[transition-state theory on HSE06-D3(BJ)//r2SCAN+rVV10] Si(100)-(2×1):H with one H per dimer atom, etch step (*Si)2(*SiH)SiH + HCl(g) → (*Si)2SiHCl + *SiH2 (HCl breaking the Si-Si dimer bond; biaxially strained by -2%), 1.14 nm² cell (remark: r2SCAN+rVV10 missed its lab check on barriers): log10(r/s⁻¹) for barrier crossing per vacant site from the gas at 1 Torr and 25 °C = -18.4, log10(r/s⁻¹) for barrier crossing per vacant site from the gas at 1 Torr and 250 °C = -9.1, log10(r/s⁻¹) for barrier crossing per vacant site from the gas at 1 Torr and 600 °C = -4.1, log10 of the elementary-step rate constant in s⁻¹ from the adsorbed state at T = 25 °C = -12.3, log10 of the elementary-step rate constant in s⁻¹ from the adsorbed state at T = 250 °C = -2.1
[transition-state theory on ωB97M-V//r2SCAN+rVV10] otherwise H-saturated Si(001)(2×1), reaction NH3(g) → NH2* + H* (dissociative adsorption) at the two atoms of one dimer (bare Ge and bare Ge), 2.36 nm² cell (remark: r2SCAN+rVV10 missed its lab check on barriers): log10(rate/s⁻¹) per free site from the gas at 1 Torr, 400 °C = 1.3, log10(rate/s⁻¹) per free site from the gas at 1 Torr, 600 °C = 1.5, log10(rate/s⁻¹) per free site from the gas at 1 Torr, 800 °C = 1.8, log10(rate/s⁻¹) per free site from the gas at 1 Torr, 1000 °C = 2.0, log10 k_ads→TS (k in s⁻¹) at 400 °C = 2.7, log10 k_ads→TS (k in s⁻¹) at 600 °C = 4.9
[transition-state theory on RPBE//r2SCAN+rVV10] hydroxylated α-cristobalite SiO₂(101) (single silanols, 4.9 OH/nm²), reaction O-H* + TiBr4 → O-TiBr3* + HBr (first ligand exchange), 1.63 nm² cell (remark: r2SCAN+rVV10 missed its lab check on barriers): log10(r/s⁻¹) per free site from the gas at 1 Torr and 100 °C = -15.3, log10(r/s⁻¹) per free site from the gas at 1 Torr and 200 °C = -12.2, log10(r/s⁻¹) per free site from the gas at 1 Torr and 300 °C = -10.1, log10(r/s⁻¹) per free site from the gas at 1 Torr and 400 °C = -8.7